Relaxed structures from a DFT study of the reaction O-H* + O-WCl5* → (O)2WCl4* + HCl (later ligand exchange; following O-H* + WCl6 → O-WCl5* + HCl; the grafted W is bonded to one O of the surface) on amorphous SiO2 with 4.1 OH per nm²

They can include metastable forms and reference structures, such as a clean host or a free molecule. Learned potentials proposed many of the starting structures, and made any amorphous part.

A slab (Cl5H11O60Si29W), relaxed in r2SCAN+rVV10 with the first 34 atoms held:
106
Lattice="12.0481 0 0 -0.1842 12.0409 0 0 0 27.5" pbc="T T F"
H 6.495 8.504 6
H 1.397 2.37 6.221
H 5.891 4.253 6.189
H 11.44 11.547 6.235
O 0.269 11.591 6.618
O 0.771 2.226 6.933
O 8.161 3.645 7.092
H 10.633 4.226 7.212
Si 6.606 3.958 7.436
Si 6.571 8.685 7.449
Si 0.771 0.764 7.654
O 7.192 10.182 7.743
H 2.94 4.14 7.884
Si 9.444 3.98 8.027
O 5.941 2.668 8.148
O 7.549 7.546 8.092
O 5.076 8.57 8.086
O 2.237 0.405 8.21
O 6.488 5.182 8.481
O 9.145 0.083 8.704
O 11.695 0.874 8.784
O 9.067 5.368 8.81
O 3.884 10.753 8.875
O 9.703 2.679 8.951
Si 7.654 6.183 8.968
Si 7.948 10.878 9
Si 3.326 0.06 9.347
Si 10.2 1.178 9.301
Si 4.285 9.267 9.312
O 8.806 9.659 9.647
O 2.968 8.441 9.835
O 6.863 11.426 10.101
O 5.329 9.28 10.562
O 2.308 11.819 10.685
Si 3.022 4.287 9.325
O 3.046 5.885 9.444
O 4.475 1.16 9.66
Si 5.369 2.51 9.666
O 4.385 3.738 9.994
O 1.806 3.582 10.135
O 7.336 6.42 10.542
Si 2.863 7.013 10.551
O 6.543 2.631 10.79
O 10.359 1.099 10.903
O 1.405 6.767 11.222
Si 9.181 9.492 11.217
O 10.663 10.035 11.47
O 11.759 3.258 11.578
O 4.128 7.031 11.579
O 9.064 3.192 11.745
Si 1.327 3.293 11.659
O 9.021 7.972 11.706
Si 7.092 11.504 11.714
Si 10.463 2.361 11.922
Si 4.97 8.395 11.915
O 7.971 0.873 12.024
Si 7.631 2.449 11.98
Si 7.691 7.084 11.968
Si 1.995 0.276 12.134
O 8.137 10.349 12.102
O 1.989 1.909 12.21
O 0.3 11.828 12.342
O 6.407 7.951 12.508
O 1.759 4.564 12.606
Si 1.184 6.088 12.676
O 5.84 11.391 12.741
Si 11.403 10.609 12.782
O 4.005 9.243 12.89
O 11.703 6.031 13.245
O 8.041 6.054 13.163
O 0.217 9.352 13.319
O 2.706 11.574 13.26
O 10.679 1.846 13.431
O 7.157 2.81 13.485
O 1.893 7.167 13.673
O 10.342 11.233 13.845
Si 3.331 10.252 13.969
Si 1.09 8.44 14.328
Si 5.875 11.402 14.399
Si 10.275 0.679 14.478
Si 8.365 6.477 14.711
O 8.701 0.909 14.792
Si 7.406 1.918 14.844
Si 11.409 6.273 14.834
H 7.628 8.711 14.822
O 6.172 0.869 14.949
O 8.344 8.062 14.921
O 2.243 9.436 14.873
O 7.063 10.431 14.943
O 4.504 10.76 14.941
H 7.944 10.823 14.961
O 9.866 6.022 15.131
O -0.012 7.71 15.3
Cl 1.728 2.584 15.546
O 0.215 5.136 15.668
O 7.392 5.613 15.702
H 6.452 5.815 15.685
O 11.176 0.696 15.807
H 7.5 3.843 16.003
O 7.52 2.876 16.116
Cl 3.149 5.447 16.125
H 11.158 1.453 16.405
W 1.295 4.343 16.944
Cl 11.473 3.241 17.786
Cl 0.869 6.106 18.353
Cl 2.574 3.38 18.582

A slab (Cl5H11O60Si29W), relaxed in r2SCAN+rVV10 with the first 34 atoms held:
106
Lattice="12.0481 0 0 -0.1842 12.0409 0 0 0 27.5" pbc="T T F"
H 6.495 8.504 6
H 1.397 2.37 6.221
H 5.891 4.253 6.189
H 11.44 11.547 6.235
O 0.269 11.591 6.618
O 0.771 2.226 6.933
O 8.161 3.645 7.092
H 10.633 4.226 7.212
Si 6.606 3.958 7.436
Si 6.571 8.685 7.449
Si 0.771 0.764 7.654
O 7.192 10.182 7.743
H 2.94 4.14 7.884
Si 9.444 3.98 8.027
O 5.941 2.668 8.148
O 7.549 7.546 8.092
O 5.076 8.57 8.086
O 2.237 0.405 8.21
O 6.488 5.182 8.481
O 9.145 0.083 8.704
O 11.695 0.874 8.784
O 9.067 5.368 8.81
O 3.884 10.753 8.875
O 9.703 2.679 8.951
Si 7.654 6.183 8.968
Si 7.948 10.878 9
Si 3.326 0.06 9.347
Si 10.2 1.178 9.301
Si 4.285 9.267 9.312
O 8.806 9.659 9.647
O 2.968 8.441 9.835
O 6.863 11.426 10.101
O 5.329 9.28 10.562
O 2.308 11.819 10.685
Si 3.011 4.292 9.33
O 3.011 5.889 9.461
O 4.473 1.164 9.662
Si 5.367 2.517 9.671
O 4.38 3.746 9.988
O 1.8 3.589 10.153
O 7.345 6.423 10.545
Si 2.851 7.02 10.57
O 6.529 2.646 10.812
O 10.353 1.087 10.901
Si 9.198 9.485 11.212
O 1.404 6.79 11.272
O 10.697 9.997 11.439
O 11.746 3.247 11.585
O 4.128 7.032 11.582
Si 1.312 3.301 11.674
O 9.013 7.976 11.74
Si 7.106 11.496 11.708
O 9.064 3.184 11.757
Si 10.457 2.342 11.928
Si 4.958 8.405 11.912
O 7.963 0.874 12.012
Si 7.627 2.447 11.995
Si 7.666 7.097 11.976
Si 2.011 0.289 12.135
O 8.182 10.371 12.097
O 1.989 1.921 12.222
O 0.318 11.827 12.321
O 6.404 7.996 12.488
O 1.707 4.571 12.636
Si 1.165 6.105 12.724
Si 11.458 10.574 12.737
O 5.859 11.352 12.734
O 3.97 9.256 12.862
O 7.959 6.088 13.202
O 0.316 9.332 13.235
O 11.677 6.105 13.29
O 2.73 11.606 13.271
O 10.684 1.798 13.426
O 7.197 2.774 13.524
O 1.915 7.144 13.735
O 10.403 11.159 13.827
Si 3.348 10.27 13.963
Si 1.139 8.464 14.326
Si 5.911 11.357 14.389
Si 10.312 0.603 14.455
O 8.726 0.785 14.746
Si 8.134 6.473 14.781
Si 11.295 6.462 14.84
O 6.202 0.818 14.947
Si 7.462 1.835 14.85
O 2.267 9.471 14.884
O 7.13 10.408 14.913
O 4.544 10.719 14.933
H 7.358 8.71 14.991
H 7.978 10.869 14.957
O 9.731 6.513 15.07
O 0.001 7.832 15.311
O 7.386 7.782 15.286
O 7.482 5.298 15.713
O 11.201 0.631 15.79
Cl 1.529 2.816 15.762
O 11.927 5.267 15.778
H 7.632 3.698 16.036
O 7.65 2.725 16.156
H 6.785 5.634 16.284
H 11.13 1.377 16.4
Cl 2.66 5.731 16.698
W 0.798 4.468 17.169
Cl 10.94 3.22 17.671
Cl 0.032 6.107 18.587
Cl 1.895 3.485 18.924

A slab (Cl5H11O60Si29W), relaxed in r2SCAN+rVV10 with the first 34 atoms held:
106
Lattice="12.0481 0 0 -0.1842 12.0409 0 0 0 27.5" pbc="T T F"
H 6.495 8.504 6
H 1.397 2.37 6.221
H 5.891 4.253 6.189
H 11.44 11.547 6.235
O 0.269 11.591 6.618
O 0.771 2.226 6.933
O 8.161 3.645 7.092
H 10.633 4.226 7.212
Si 6.606 3.958 7.436
Si 6.571 8.685 7.449
Si 0.771 0.764 7.654
O 7.192 10.182 7.743
H 2.94 4.14 7.884
Si 9.444 3.98 8.027
O 5.941 2.668 8.148
O 7.549 7.546 8.092
O 5.076 8.57 8.086
O 2.237 0.405 8.21
O 6.488 5.182 8.481
O 9.145 0.083 8.704
O 11.695 0.874 8.784
O 9.067 5.368 8.81
O 3.884 10.753 8.875
O 9.703 2.679 8.951
Si 7.654 6.183 8.968
Si 7.948 10.878 9
Si 3.326 0.06 9.347
Si 10.2 1.178 9.301
Si 4.285 9.267 9.312
O 8.806 9.659 9.647
O 2.968 8.441 9.835
O 6.863 11.426 10.101
O 5.329 9.28 10.562
O 2.308 11.819 10.685
Si 3.007 4.295 9.335
O 2.993 5.89 9.475
O 4.473 1.164 9.661
Si 5.366 2.516 9.672
O 4.382 3.748 9.987
O 1.801 3.591 10.162
O 7.317 6.433 10.53
Si 2.847 7.025 10.584
O 6.525 2.622 10.826
O 10.336 1.083 10.903
Si 9.213 9.464 11.205
O 1.411 6.806 11.311
O 10.709 9.981 11.44
O 11.732 3.249 11.576
O 4.139 7.029 11.579
Si 1.3 3.31 11.682
O 9.009 7.958 11.719
Si 7.113 11.473 11.702
O 9.048 3.16 11.791
Si 10.455 2.334 11.936
Si 4.964 8.403 11.913
Si 7.611 2.43 12.021
Si 7.659 7.082 11.965
Si 2.019 0.293 12.141
O 7.94 0.851 12.075
O 8.206 10.363 12.096
O 1.977 1.926 12.225
O 0.331 11.818 12.348
O 6.413 8.003 12.493
O 1.684 4.58 12.648
Si 11.454 10.57 12.745
O 5.871 11.265 12.716
Si 1.173 6.125 12.77
O 3.959 9.253 12.847
O 7.94 6.021 13.136
O 0.321 9.335 13.246
O 2.772 11.63 13.266
O 10.715 1.777 13.42
O 11.696 6.15 13.362
O 7.158 2.75 13.553
O 1.945 7.165 13.764
O 10.356 11.162 13.802
Si 3.373 10.282 13.953
Si 1.177 8.496 14.339
H 8.01 10.271 14.418
Si 5.975 11.209 14.363
Si 10.347 0.606 14.474
Si 8.232 6.343 14.722
Si 7.428 1.786 14.845
Si 11.183 6.688 14.821
O 9.664 7.148 14.762
O 7.147 10.193 14.844
O 6.277 0.668 14.923
O 8.81 0.935 14.891
O 2.286 9.519 14.888
O 4.584 10.659 14.937
H 6.993 8.185 15.173
O 7.078 7.245 15.385
O 0.063 7.91 15.362
O 8.53 5.01 15.542
O 11.323 0.559 15.749
Cl 1.185 3.164 15.762
H 7.899 4.31 15.776
O 11.434 5.479 15.915
O 7.284 2.777 16.128
H 11.297 1.291 16.377
H 7.549 2.451 16.991
Cl 1.997 6.004 17.186
W 0.212 4.582 17.294
Cl 10.451 3.099 17.462
Cl 11.202 5.917 18.823
Cl 1.264 3.444 18.994

A slab (Cl5H11O60Si29W), relaxed in r2SCAN+rVV10 with the first 34 atoms held:
106
Lattice="12.0481 0 0 -0.1842 12.0409 0 0 0 27.5" pbc="T T F"
H 6.495 8.504 6
H 1.397 2.37 6.221
H 5.891 4.253 6.189
H 11.44 11.547 6.236
O 0.269 11.59 6.618
O 0.771 2.226 6.933
O 8.161 3.645 7.092
H 10.634 4.226 7.212
Si 6.606 3.958 7.436
Si 6.571 8.685 7.449
Si 0.771 0.764 7.654
O 7.192 10.182 7.744
H 2.94 4.14 7.884
Si 9.444 3.98 8.027
O 5.941 2.668 8.148
O 7.549 7.546 8.092
O 5.076 8.57 8.086
O 2.237 0.405 8.21
O 6.488 5.182 8.481
O 9.145 0.083 8.704
O 11.695 0.874 8.784
O 9.067 5.368 8.81
O 3.884 10.753 8.875
O 9.703 2.679 8.951
Si 7.654 6.183 8.968
Si 7.948 10.878 9
Si 3.326 0.06 9.346
Si 10.2 1.178 9.301
Si 4.285 9.267 9.312
O 8.806 9.659 9.647
O 2.968 8.441 9.835
O 6.863 11.426 10.101
O 5.329 9.28 10.562
O 2.308 11.819 10.685
Si 3.013 4.298 9.332
O 3.007 5.894 9.465
O 4.471 1.165 9.66
Si 5.366 2.516 9.669
O 4.383 3.748 9.987
O 1.804 3.607 10.165
O 7.336 6.412 10.545
Si 2.849 7.023 10.577
O 6.532 2.626 10.806
O 10.35 1.09 10.902
Si 9.203 9.471 11.211
O 1.409 6.795 11.295
O 10.696 9.989 11.464
O 11.733 3.266 11.562
O 4.132 7.031 11.582
Si 1.299 3.316 11.68
O 9.005 7.961 11.729
Si 7.113 11.489 11.702
O 9.052 3.179 11.764
Si 10.455 2.352 11.922
Si 4.958 8.405 11.911
O 7.962 0.863 12.041
Si 7.617 2.439 12.002
Si 7.656 7.085 11.974
Si 2.018 0.295 12.14
O 8.19 10.364 12.097
O 1.97 1.929 12.219
O 0.332 11.817 12.353
O 6.406 8.001 12.485
O 1.676 4.58 12.662
O 5.867 11.311 12.716
Si 1.173 6.129 12.759
O 3.96 9.263 12.843
Si 11.439 10.588 12.768
O 7.926 6.073 13.21
O 0.288 9.345 13.288
O 2.771 11.636 13.266
O 10.712 1.815 13.414
O 11.694 6.163 13.35
O 7.154 2.779 13.513
O 1.947 7.176 13.744
O 10.352 11.202 13.823
Si 3.382 10.292 13.952
Si 1.184 8.5 14.344
Si 5.963 11.292 14.367
Si 10.309 0.656 14.471
H 8.06 10.518 14.558
O 8.759 0.948 14.829
Si 8.183 6.541 14.754
Si 11.211 6.672 14.825
O 9.696 7.155 14.816
O 6.227 0.748 14.917
Si 7.394 1.86 14.86
O 2.297 9.521 14.885
O 7.168 10.309 14.859
O 4.595 10.674 14.93
H 7.112 8.533 15.121
O 7.129 7.585 15.341
O 0.102 7.876 15.383
O 8.169 5.218 15.71
O 11.268 0.652 15.763
O 11.426 5.419 15.876
H 7.493 3.718 16.005
O 7.286 2.776 16.16
H 11.168 1.36 16.409
Cl 1.238 3.217 16.639
H 8.492 5.398 16.603
Cl 10.17 3.174 17.451
W 11.87 4.758 17.552
Cl 1.499 6.29 17.735
Cl 10.288 6.247 18.403
Cl 0.279 4.083 19.692

A slab (Cl5H11O60Si29W), relaxed in r2SCAN+rVV10 with the first 34 atoms held:
106
Lattice="12.0481 0 0 -0.1842 12.0409 0 0 0 25" pbc="T T F"
H 6.495 8.504 6
H 1.397 2.37 6.221
H 5.891 4.253 6.189
H 11.44 11.547 6.235
O 0.269 11.591 6.618
O 0.771 2.226 6.933
O 8.161 3.645 7.092
H 10.633 4.226 7.212
Si 6.606 3.958 7.436
Si 6.571 8.685 7.449
Si 0.771 0.764 7.654
O 7.192 10.182 7.744
H 2.94 4.14 7.884
Si 9.444 3.98 8.027
O 5.941 2.668 8.148
O 7.549 7.546 8.092
O 5.076 8.57 8.086
O 2.237 0.405 8.21
O 6.488 5.182 8.481
O 9.145 0.083 8.704
O 11.695 0.874 8.784
O 9.067 5.368 8.81
O 3.884 10.753 8.875
O 9.703 2.679 8.951
Si 7.654 6.183 8.968
Si 7.948 10.878 9.001
Si 3.326 0.06 9.347
Si 10.2 1.178 9.301
Si 4.285 9.267 9.312
O 8.806 9.659 9.647
O 2.968 8.441 9.835
O 6.863 11.426 10.101
O 5.329 9.28 10.562
O 2.308 11.819 10.685
Si 3.022 4.287 9.324
O 3.047 5.885 9.44
O 4.475 1.159 9.66
Si 5.368 2.51 9.666
O 4.384 3.737 9.994
O 1.805 3.583 10.134
O 7.338 6.419 10.543
Si 2.865 7.012 10.549
O 6.544 2.629 10.787
O 10.358 1.1 10.904
O 1.407 6.766 11.218
Si 9.181 9.493 11.218
O 10.66 10.041 11.475
O 11.759 3.258 11.578
O 4.131 7.028 11.576
O 9.062 3.192 11.744
Si 1.327 3.294 11.659
O 9.023 7.972 11.705
Si 7.091 11.504 11.713
Si 10.462 2.363 11.922
Si 4.971 8.393 11.914
O 7.968 0.873 12.028
Si 7.629 2.449 11.979
Si 7.693 7.083 11.969
Si 1.995 0.275 12.134
O 8.134 10.348 12.102
O 1.99 1.909 12.208
O 0.3 11.831 12.349
O 6.408 7.949 12.509
O 1.758 4.565 12.606
Si 1.183 6.089 12.673
O 5.837 11.387 12.737
Si 11.396 10.616 12.789
O 4.002 9.239 12.887
O 11.7 6.036 13.237
O 8.048 6.056 13.165
O 0.206 9.358 13.33
O 2.707 11.573 13.26
O 10.676 1.85 13.432
O 7.149 2.816 13.48
O 1.89 7.169 13.671
O 10.33 11.243 13.847
Si 3.331 10.249 13.967
Si 1.086 8.441 14.329
Si 5.874 11.399 14.394
Si 10.264 0.689 14.483
Si 8.375 6.478 14.713
O 8.692 0.932 14.801
Si 7.385 1.928 14.844
Si 11.416 6.268 14.83
H 7.643 8.712 14.82
O 6.161 0.867 14.939
O 8.359 8.063 14.924
O 2.242 9.436 14.872
O 7.068 10.434 14.939
O 4.507 10.75 14.939
H 7.947 10.828 14.957
O 9.874 6.014 15.133
O -0.011 7.706 15.302
Cl 1.7 2.546 15.521
O 0.242 5.132 15.645
O 7.399 5.618 15.705
H 6.465 5.841 15.72
O 11.16 0.7 15.815
H 7.47 3.856 15.997
O 7.455 2.889 16.116
Cl 3.205 5.352 16.088
H 11.141 1.457 16.414
W 1.315 4.316 16.914
Cl 11.46 3.271 17.762
Cl 0.948 6.101 18.313
Cl 2.554 3.321 18.561

A slab (Cl4H10O60Si29W), relaxed in r2SCAN+rVV10 with the first 34 atoms held:
104
Lattice="12.0481 0 0 -0.1842 12.0409 0 0 0 25" pbc="T T F"
H 6.495 8.504 6
H 1.397 2.37 6.221
H 5.891 4.253 6.189
H 11.44 11.547 6.235
O 0.269 11.591 6.618
O 0.771 2.226 6.933
O 8.161 3.645 7.092
H 10.633 4.226 7.212
Si 6.606 3.958 7.436
Si 6.571 8.685 7.449
Si 0.771 0.764 7.654
O 7.192 10.182 7.744
H 2.94 4.14 7.884
Si 9.444 3.98 8.027
O 5.941 2.668 8.148
O 7.549 7.546 8.092
O 5.076 8.57 8.086
O 2.237 0.405 8.21
O 6.488 5.182 8.481
O 9.145 0.083 8.704
O 11.695 0.874 8.784
O 9.067 5.368 8.81
O 3.884 10.753 8.875
O 9.703 2.679 8.951
Si 7.654 6.183 8.968
Si 7.948 10.878 9.001
Si 3.326 0.06 9.347
Si 10.2 1.178 9.301
Si 4.285 9.267 9.312
O 8.806 9.659 9.647
O 2.968 8.441 9.835
O 6.863 11.426 10.101
O 5.329 9.28 10.562
O 2.308 11.819 10.685
Si 3.041 4.289 9.312
O 3.061 5.886 9.418
O 4.465 1.164 9.654
Si 5.359 2.509 9.657
O 4.402 3.752 9.991
O 1.838 3.54 10.095
O 7.327 6.402 10.537
Si 2.854 7.004 10.531
O 6.52 2.588 10.786
O 10.349 1.112 10.898
O 1.375 6.726 11.149
Si 9.133 9.502 11.256
O 11.743 3.317 11.438
O 9.012 3.233 11.64
Si 1.313 3.278 11.605
O 4.108 7.023 11.569
O 9.003 7.965 11.676
O 10.547 10.1 11.722
Si 7.052 11.522 11.715
Si 10.435 2.456 11.803
Si 4.969 8.375 11.911
Si 7.618 2.454 11.959
Si 7.687 7.059 11.968
Si 1.975 0.235 12.142
O 7.968 0.876 12.068
O 8.044 10.33 12.119
O 1.899 1.872 12.189
O 0.308 11.732 12.408
O 6.4 7.926 12.494
O 1.759 4.541 12.55
Si 1.158 6.061 12.612
O 5.783 11.447 12.723
O 4.024 9.228 12.902
Si 11.345 10.648 13.017
O 8.053 6.029 13.146
O 11.694 5.944 13.204
O 10.641 2.011 13.321
O 2.697 11.534 13.263
O 7.161 2.862 13.46
O 1.861 7.186 13.557
O -0.005 9.333 13.664
Si 3.319 10.208 13.982
O 10.469 11.504 14.137
Si 1.048 8.328 14.406
Si 5.844 11.435 14.379
Si 10.322 1.018 14.526
Si 8.32 6.512 14.702
Si 7.364 2.009 14.835
Si 11.382 6.021 14.812
O 8.383 8.119 14.791
H 7.607 8.693 14.842
H 7.959 10.821 14.826
O 6.183 0.91 14.914
O 8.765 1.158 14.94
O 2.232 9.357 14.864
O 7.056 10.5 14.92
O 4.486 10.777 14.941
O 9.824 6.029 15.097
O 11.878 4.557 15.438
O 0.133 7.35 15.378
Cl 1.999 2.524 15.459
O 11.236 1.701 15.708
O 7.225 5.893 15.694
H 7.106 4.933 15.752
O 7.276 3.083 16.041
W 0.091 3.102 16.59
H 7.96 3.051 16.721
Cl 10.094 3.661 17.597
Cl 1.217 4.608 17.932
Cl 0.514 1.603 18.283

A slab (Cl4H10O60Si29W), relaxed in r2SCAN+rVV10 with the first 34 atoms held:
104
Lattice="12.0481 0 0 -0.1842 12.0409 0 0 0 25" pbc="T T F"
H 6.495 8.504 6
H 1.397 2.37 6.221
H 5.891 4.253 6.189
H 11.44 11.547 6.235
O 0.269 11.591 6.618
O 0.771 2.226 6.933
O 8.161 3.645 7.092
H 10.633 4.226 7.212
Si 6.606 3.958 7.436
Si 6.571 8.685 7.449
Si 0.771 0.764 7.654
O 7.192 10.182 7.744
H 2.94 4.14 7.884
Si 9.444 3.98 8.027
O 5.941 2.668 8.148
O 7.549 7.546 8.092
O 5.076 8.57 8.086
O 2.237 0.405 8.21
O 6.488 5.182 8.481
O 9.145 0.083 8.704
O 11.695 0.874 8.784
O 9.067 5.368 8.81
O 3.884 10.753 8.875
O 9.703 2.679 8.951
Si 7.654 6.183 8.968
Si 7.948 10.878 9.001
Si 3.326 0.06 9.347
Si 10.2 1.178 9.301
Si 4.285 9.267 9.312
O 8.806 9.659 9.647
O 2.968 8.441 9.835
O 6.863 11.426 10.101
O 5.329 9.28 10.562
O 2.308 11.819 10.685
Si 3.038 4.287 9.312
O 3.06 5.886 9.416
O 4.466 1.163 9.653
Si 5.36 2.508 9.66
O 4.399 3.75 9.991
O 1.83 3.546 10.094
O 7.323 6.407 10.538
Si 2.852 7.003 10.528
O 6.516 2.592 10.793
O 10.348 1.112 10.898
O 1.372 6.731 11.146
Si 9.137 9.509 11.255
O 11.739 3.315 11.444
O 9.009 3.233 11.637
Si 1.309 3.28 11.605
O 4.109 7.019 11.566
O 8.999 7.972 11.684
O 10.55 10.103 11.724
Si 7.051 11.522 11.716
Si 10.43 2.453 11.809
Si 4.958 8.379 11.907
Si 7.616 2.453 11.969
Si 7.678 7.074 11.961
Si 1.976 0.239 12.142
O 7.963 0.874 12.063
O 8.042 10.327 12.116
O 1.903 1.875 12.181
O 0.311 11.734 12.41
O 1.756 4.546 12.546
O 6.389 7.93 12.503
Si 1.153 6.064 12.609
O 5.78 11.432 12.721
O 4.007 9.223 12.895
Si 11.342 10.656 13.022
O 11.689 5.955 13.202
O 8.035 6.054 13.158
O 10.628 2.009 13.327
O 2.701 11.538 13.263
O 7.171 2.863 13.469
O 1.859 7.187 13.556
O -0.009 9.335 13.664
Si 3.313 10.209 13.979
O 10.469 11.506 14.141
Si 1.043 8.33 14.404
Si 5.845 11.43 14.377
Si 10.3 1.019 14.534
Si 8.363 6.528 14.692
Si 11.404 6.009 14.817
O 8.377 8.123 14.841
H 7.658 8.77 14.763
O 6.177 0.895 14.916
O 8.739 1.134 14.926
Si 7.342 2.02 14.867
O 2.23 9.357 14.863
O 7.072 10.494 14.904
O 4.494 10.75 14.936
H 7.936 10.918 14.965
O 9.838 6.03 15.104
Cl 1.969 2.471 15.417
O 11.902 4.557 15.427
O 0.137 7.351 15.381
O 11.212 1.702 15.718
O 7.36 5.733 15.712
H 6.456 6.045 15.795
H 7.334 3.959 16.006
O 7.223 2.998 16.118
W 0.082 3.094 16.6
Cl 10.161 3.709 17.607
Cl 1.332 4.574 17.876
Cl 0.524 1.593 18.283

A slab (Cl4H10O60Si29W), relaxed in r2SCAN+rVV10 with the first 34 atoms held:
104
Lattice="12.0481 0 0 -0.1842 12.0409 0 0 0 25" pbc="T T F"
H 6.495 8.504 6
H 1.397 2.37 6.221
H 5.891 4.253 6.189
H 11.44 11.547 6.235
O 0.269 11.591 6.618
O 0.771 2.226 6.933
O 8.161 3.645 7.092
H 10.633 4.226 7.212
Si 6.606 3.958 7.436
Si 6.571 8.685 7.449
Si 0.771 0.764 7.654
O 7.192 10.182 7.744
H 2.94 4.14 7.884
Si 9.444 3.98 8.027
O 5.941 2.668 8.148
O 7.549 7.546 8.092
O 5.076 8.57 8.086
O 2.237 0.405 8.21
O 6.488 5.182 8.481
O 9.145 0.083 8.704
O 11.695 0.874 8.784
O 9.067 5.368 8.81
O 3.884 10.753 8.875
O 9.703 2.679 8.951
Si 7.654 6.183 8.968
Si 7.948 10.878 9.001
Si 3.326 0.06 9.347
Si 10.2 1.178 9.301
Si 4.285 9.267 9.312
O 8.806 9.659 9.647
O 2.968 8.441 9.835
O 6.863 11.426 10.101
O 5.329 9.28 10.562
O 2.308 11.819 10.685
Si 3.041 4.289 9.312
O 3.062 5.886 9.417
O 4.465 1.164 9.654
Si 5.359 2.508 9.657
O 4.402 3.751 9.991
O 1.837 3.542 10.096
O 7.327 6.403 10.537
Si 2.855 7.004 10.53
O 6.519 2.588 10.788
O 10.348 1.112 10.898
O 1.375 6.725 11.148
Si 9.133 9.502 11.256
O 11.743 3.317 11.438
O 9.011 3.234 11.638
Si 1.313 3.278 11.605
O 4.108 7.023 11.57
O 9.002 7.965 11.678
O 10.548 10.099 11.721
Si 7.053 11.523 11.715
Si 10.434 2.456 11.803
Si 4.968 8.376 11.912
Si 7.617 2.455 11.96
Si 7.686 7.059 11.968
Si 1.975 0.235 12.142
O 7.968 0.876 12.069
O 8.045 10.331 12.119
O 1.899 1.873 12.189
O 0.308 11.734 12.407
O 6.4 7.926 12.494
O 1.758 4.541 12.551
Si 1.157 6.061 12.611
O 5.783 11.446 12.722
O 4.024 9.229 12.902
Si 11.344 10.649 13.016
O 8.051 6.027 13.145
O 11.693 5.945 13.202
O 10.637 2.012 13.321
O 2.696 11.534 13.263
O 7.164 2.862 13.461
O 1.86 7.187 13.556
O -0.005 9.334 13.663
Si 3.318 10.208 13.982
O 10.468 11.504 14.135
Si 1.047 8.328 14.405
Si 5.845 11.433 14.378
Si 10.323 1.018 14.526
Si 8.316 6.506 14.702
Si 7.364 2.008 14.837
Si 11.381 6.021 14.81
O 8.37 8.114 14.794
H 7.587 8.679 14.849
H 7.96 10.788 14.799
O 6.185 0.908 14.912
O 8.768 1.163 14.947
O 2.231 9.358 14.864
O 7.051 10.491 14.919
O 4.486 10.778 14.942
O 9.823 6.032 15.095
O 11.877 4.557 15.435
O 0.133 7.35 15.378
Cl 2.006 2.533 15.459
O 11.245 1.699 15.704
O 7.224 5.883 15.694
H 7.108 4.922 15.752
O 7.269 3.084 16.041
W 0.093 3.103 16.587
H 7.945 3.046 16.73
Cl 10.093 3.654 17.592
Cl 1.21 4.615 17.93
Cl 0.524 1.606 18.28
